Calculated properties

Formula & Case & Method & Remark & Integrated IR absorption intensity per cell, polarised along the surface normal [km/mol] \\
\hline
amorphous SiO₂ with 4.1 OH/nm² & band of the bend of OH bonded to Mo and Si (one mode per cell) at the reacting site before the step O-H* + O-MoCl4* → (O)2MoCl3* + HCl (earlier: MoCl5 binds at O-H and loses Cl as HCl), 1.5 nm² surface cell & r2SCAN+rVV10 & not checked against measurements; one small patch, and a learned potential made the glass & 57 \\